First-principles data

HSEsol predicts that Be2Zn3Se2Te3 (R3m) has a calculated smallest direct gap of 1.983 eV.
r²SCAN predicts that VFe2Al (Fm-3m) ((001) in-plane biaxial strain of -1%) has a density of 7.054 g/cm³, a mean distance to the nearest neighbour of 2.438 Å, a shortest distance from Fe to its first shell of neighbours of 2.438 Å, a longest distance from Fe to its first shell of neighbours of 2.438 Å and a strain normal to the (001) plane of 0.585 %.
MACE-MPA-0 (machine-learned potential) predicts that In2MnZr2S6 (C2/m) has a bulk modulus of 28 GPa.
PBEsol predicts that HfZr2GeO8 (I4/mmm) has a formation energy of -2.85 eV/atom.
HSE06 gives Co5Pt6 (Immm) (remark: doubtful: it relaxed to a cell whose proportions differ from the given one's by over 8%) a formation energy of -0.38 eV/atom.
HSE12s gives LaCrCl2F4 (I4/mmm) (+2% biaxial strain in the (001) plane) a largest spin moment on one atom of 2.904 μB.
PBEsol+DMFT gives IrNi5 (C2/m) (-1.6% uniaxial strain along [001]) a largest lasting moment of a d shell in the paramagnet of 0.251 μB, a largest instantaneous moment of a d shell of 1.056 μB and a mass enhancement of the quasiparticles of 1.663.
PBEsol predicts that SrNi4O8 (R-3m) has a calculated band gap of 0.00 eV.